At the r²SCAN level, melt-quenched amorphous Si-Y-Ta-O (cation ratio Si:Y:Ta = 48:36:16) (remark: a learned potential made the glass) shows a calculated band gap including tail states of 4.302 eV.
At the HSE06 level, melt-quenched amorphous Al$_{2}$HfO$_{5}$ (remark: a learned potential made the glass) shows a calculated band gap including tail states of 5.73 eV.
According to HSE06, melt-quenched amorphous Sr-Al-Sc-Si-O (cation ratio Sr:Al:Sc:Si = 39:33:19:9) (remark: a learned potential made the glass) has a calculated band gap including tail states of 4.958 eV.
At the HSE06 level, melt-quenched amorphous Al-Si-Ti-O (cation ratio Al:Si:Ti = 46:44:10) (remark: a learned potential made the glass) shows a calculated band gap including tail states of 4.553 eV.
At the HSE06 level, melt-quenched amorphous Si$_{21.8}$Ta$_{8.7}$Al$_{3}$O$_{59.1}$N$_{7.3}$ (remark: a learned potential made the glass) shows a calculated band gap including tail states of 3.957 eV.
At the HSE06 level, melt-quenched amorphous Si$_{21.4}$Y$_{13.6}$Ti$_{1.8}$O$_{55.6}$N$_{7.6}$ (remark: a learned potential made the glass) shows a calculated band gap including tail states of 4.125 eV.
According to HSE06, melt-quenched amorphous La-Si-O (cation ratio La:Si = 50:50) (remark: a learned potential made the glass) has a calculated band gap including tail states of 5.654 eV.
At the r²SCAN level, melt-quenched amorphous Si$_{32.7}$Sr$_{3.6}$O$_{52.8}$N$_{10.8}$ (remark: a learned potential made the glass) shows a calculated band gap including tail states of 3.697 eV.
According to HSE06, amorphous Si58Sr31Y11 oxide (remark: a learned potential made the glass) has a calculated band gap including tail states of 5.441 eV.
At the r²SCAN level, amorphous Al51Si49 oxynitride with 34% N (remark: a learned potential made the glass) shows a calculated band gap including tail states of 3.603 eV.
According to HSE06, melt-quenched amorphous Al$_{22.6}$Si$_{17.1}$O$_{44.6}$N$_{15.7}$ (remark: a learned potential made the glass) has a calculated band gap including tail states of 4.347 eV.
At the HSE06 level, amorphous Si92Sc8 oxynitride with 40% N (remark: a learned potential made the glass) shows a calculated band gap including tail states of 4.063 eV.